DFT results

RuLaSrBaO₆ in F-43m by DFT-r2SCAN (remark: not the ground state) => CBM effective mass 0.79 m_0